Q: What does BEEF-vdW give for LaPd<sub>2</sub>Al<sub>2</sub> [P4/nmm]?
A: The mean density of states in a window of roughly ±0.4 eV centred on E<sub>F</sub> is 0.726 states/eV per atom.

Task: estimate the rVV10 result for Ga at the Pt position (next to 6 Se) in PtSeTe [C2/m] (1 out of 12).
Answer: ΔE<sub>sub</sub> -0.33 eV

Q: What does HSE06 give for the (010) surface of SnPtO4 [Cmmm] (6.6 Å film)?
A: The E<sub>vac</sub> − E<sub>VBM</sub> is 7.29 eV.

Q: What does PBEsol give for a neutral missing Ti atom (site 1 of 2) in Ti<sub>3</sub>CoS<sub>6</sub> [R-3] (30-atom simulation cell, with respect to the elemental phases)?
A: The energy of formation is 5.00 eV.